{"compound": "isolated system of one neutral magnesium atom and one neutral molybdenum atom", "system": "lowest electronic state found, classical scattering by the repulsive part of the potential, by centre-of-mass energy", "method": "scalar-relativistic CCSD(T)", "remark": "not checked against measurements; less sure, as one determinant describes the pair poorly", "momentum transfer cross-section σ_mt at a collision energy of 100 eV [Å²]": 3.68, "momentum transfer cross-section σ_mt at a collision energy of 300 eV [Å²]": 2.08, "momentum transfer cross-section σ_mt at a collision energy of 1000 eV [Å²]": 1.00, "momentum transfer cross-section σ_mt at a collision energy of 3000 eV [Å²]": 0.475}
{"compound": "isolated system of one neutral oxygen atom and one neutral cesium atom", "system": "lowest electronic state found, classical scattering by the repulsive part of the potential, by centre-of-mass energy", "method": "scalar-relativistic ωB97M-V", "remark": "not checked against measurements", "momentum transfer cross-section σ_mt at a collision energy of 100 eV [Å²]": 3.17, "momentum transfer cross-section σ_mt at a collision energy of 300 eV [Å²]": 1.94, "momentum transfer cross-section σ_mt at a collision energy of 1000 eV [Å²]": 0.935, "momentum transfer cross-section σ_mt at a collision energy of 3000 eV [Å²]": 0.428}
{"compound": "isolated system of one neutral fluorine atom and one neutral chromium atom", "system": "lowest electronic state found, classical scattering by the repulsive part of the potential, by centre-of-mass energy", "method": "scalar-relativistic Hartree-Fock", "remark": "not checked against measurements", "momentum transfer cross-section σ_mt at a collision energy of 100 eV [Å²]": 2.25, "momentum transfer cross-section σ_mt at a collision energy of 300 eV [Å²]": 1.25, "momentum transfer cross-section σ_mt at a collision energy of 1000 eV [Å²]": 0.620, "momentum transfer cross-section σ_mt at a collision energy of 3000 eV [Å²]": 0.266}
{"compound": "isolated system of one neutral ruthenium atom and one neutral cesium atom", "system": "lowest electronic state found, classical scattering by the repulsive part of the potential, by centre-of-mass energy", "method": "scalar-relativistic LDA", "remark": "not checked against measurements", "momentum transfer cross-section σ_mt at a collision energy of 100 eV [Å²]": 5.30, "momentum transfer cross-section σ_mt at a collision energy of 300 eV [Å²]": 3.50, "momentum transfer cross-section σ_mt at a collision energy of 1000 eV [Å²]": 1.97, "momentum transfer cross-section σ_mt at a collision energy of 3000 eV [Å²]": 1.07}
{"compound": "an isolated pair of neutral Be and Tl atoms", "system": "lowest electronic state found, classical scattering by the repulsive part of the potential, by centre-of-mass energy", "method": "scalar-relativistic ωB97M-V", "remark": "not checked against measurements", "momentum transfer cross-section σ_mt at a collision energy of 100 eV [Å²]": 2.69, "momentum transfer cross-section σ_mt at a collision energy of 300 eV [Å²]": 1.50, "momentum transfer cross-section σ_mt at a collision energy of 1000 eV [Å²]": 0.685, "momentum transfer cross-section σ_mt at a collision energy of 3000 eV [Å²]": 0.299}
{"compound": "isolated system of one neutral tellurium atom and one neutral tantalum atom", "system": "lowest electronic state found, classical scattering by the repulsive part of the potential, by centre-of-mass energy", "method": "scalar-relativistic MP2", "remark": "not checked against measurements", "momentum transfer cross-section σ_mt at a collision energy of 100 eV [Å²]": 5.70}
{"compound": "isolated system of one neutral platinum atom and one neutral bismuth atom", "system": "lowest electronic state found, classical scattering by the repulsive part of the potential, by centre-of-mass energy", "method": "scalar-relativistic MP2", "remark": "not checked against measurements", "momentum transfer cross-section σ_mt at a collision energy of 100 eV [Å²]": 6.13, "momentum transfer cross-section σ_mt at a collision energy of 300 eV [Å²]": 4.14}
{"compound": "isolated system of one neutral magnesium atom and one neutral silicon atom", "system": "lowest electronic state found, classical scattering by the repulsive part of the potential, by centre-of-mass energy", "method": "scalar-relativistic CCSD(T)", "remark": "not checked against measurements", "momentum transfer cross-section σ_mt at a collision energy of 100 eV [Å²]": 2.55, "momentum transfer cross-section σ_mt at a collision energy of 300 eV [Å²]": 1.38, "momentum transfer cross-section σ_mt at a collision energy of 1000 eV [Å²]": 0.604, "momentum transfer cross-section σ_mt at a collision energy of 3000 eV [Å²]": 0.238}
{"compound": "isolated system of one neutral magnesium atom and one neutral rubidium atom", "system": "lowest electronic state found, classical scattering by the repulsive part of the potential, by centre-of-mass energy", "method": "scalar-relativistic CCSD(T)", "remark": "not checked against measurements", "momentum transfer cross-section σ_mt at a collision energy of 100 eV [Å²]": 3.74, "momentum transfer cross-section σ_mt at a collision energy of 300 eV [Å²]": 2.00, "momentum transfer cross-section σ_mt at a collision energy of 1000 eV [Å²]": 0.973, "momentum transfer cross-section σ_mt at a collision energy of 3000 eV [Å²]": 0.442}
{"compound": "isolated system of one neutral selenium atom and one neutral indium atom", "system": "lowest electronic state found, classical scattering by the repulsive part of the potential, by centre-of-mass energy", "method": "scalar-relativistic PBE0", "remark": "not checked against measurements", "momentum transfer cross-section σ_mt at a collision energy of 100 eV [Å²]": 4.67, "momentum transfer cross-section σ_mt at a collision energy of 300 eV [Å²]": 3.00, "momentum transfer cross-section σ_mt at a collision energy of 1000 eV [Å²]": 1.69, "momentum transfer cross-section σ_mt at a collision energy of 3000 eV [Å²]": 0.881}
{"compound": "isolated system of one neutral nitrogen atom and one neutral cobalt atom", "system": "lowest electronic state found, classical scattering by the repulsive part of the potential, by centre-of-mass energy", "method": "scalar-relativistic MP2", "remark": "not checked against measurements; far from CCSD(T), as second order isn't enough", "momentum transfer cross-section σ_mt at a collision energy of 100 eV [Å²]": 1.83, "momentum transfer cross-section σ_mt at a collision energy of 300 eV [Å²]": 1.10}
{"compound": "an isolated pair of neutral Se and Zr atoms", "system": "lowest electronic state found, classical scattering by the repulsive part of the potential, by centre-of-mass energy", "method": "scalar-relativistic CCSD(T)", "remark": "not checked against measurements; less sure, as one determinant describes the pair poorly", "momentum transfer cross-section σ_mt at a collision energy of 100 eV [Å²]": 4.69, "momentum transfer cross-section σ_mt at a collision energy of 300 eV [Å²]": 2.87, "momentum transfer cross-section σ_mt at a collision energy of 1000 eV [Å²]": 1.50, "momentum transfer cross-section σ_mt at a collision energy of 3000 eV [Å²]": 0.803}